Task: estimate the HSE06 result for TlBiCa2S5 (Cmc21, No. 36) (external pressure of 6 GPa).
Answer: calculated smallest direct gap 1.601 eV